{"formula": "Cm₂TeS₂", "sg": "P3̄m1", "xc": "r²SCAN+rVV10", "electron density-of-states effective mass [mₑ]": 2.2, "N_C (300 K) [cm^-3]": 8.4e+19, "energy of the next same-spin conduction band above the lowest conduction band [eV]": 0.00, "hole eff. mass [mₑ]": 0.64, "m_dh* [mₑ]": 0.60, "VB effective density of states at 300 K [cm^-3]": 1.2e+19}
{"formula": "Cs₃Tl(SeO₃)₂", "sg": "P3̄m1", "xc": "r²SCAN", "electron density-of-states effective mass [mₑ]": 1.2, "N_C (300 K) [cm^-3]": 3.2e+19, "splitting between the lowest and second-lowest conduction bands [eV]": 0.00, "hole eff. mass [mₑ]": 0.86, "m_dh* [mₑ]": 0.83, "VB effective density of states at 300 K [cm^-3]": 1.9e+19}
{"formula": "FrCmS₂", "sg": "R3̄m", "xc": "r²SCAN+rVV10", "electron density-of-states effective mass [mₑ]": 0.89, "N_C (300 K) [cm^-3]": 2.1e+19, "energy of the next same-spin conduction band above the lowest conduction band [eV]": 0.34, "hole eff. mass [mₑ]": 1.4, "m_dh* [mₑ]": 2.8, "VB effective density of states at 300 K [cm^-3]": 1.2e+20}
{"formula": "Rb₂LiTlTe₂", "sg": "Ibam", "xc": "r²SCAN+rVV10", "electron density-of-states effective mass [mₑ]": 2.0, "N_C (300 K) [cm^-3]": 7.2e+19, "splitting between the lowest and second-lowest conduction bands [eV]": 0.18, "hole eff. mass [mₑ]": 1.3, "m_dh* [mₑ]": 3.8, "VB effective density of states at 300 K [cm^-3]": 1.8e+20}